2H graphite (carbon)
functional: r2SCAN+rVV10
mean CLTE (100 K): 4.5 ppm/°C
mean CLTE (200 K): 6.4 ppm/°C
mean CLTE (300 K): 7.2 ppm/°C
mean CLTE (400 K): 7.8 ppm/°C
mean CLTE (500 K): 8.2 ppm/°C
mean CLTE (700 K): 8.8 ppm/°C
experimental value: linear thermal expansion coefficient = 8 10⁻⁶/K (graphite, polycrystal, 293 to 373 K, fired graphite)

PdGeO4 (C2/m, no. 12), at a temperature of 600 K
functional: r2SCAN+rVV10
50% thermal conductivity accumulation frequency at 100 nm grain size: 124 1/cm
90% thermal conductivity accumulation frequency at 100 nm grain size: 287 1/cm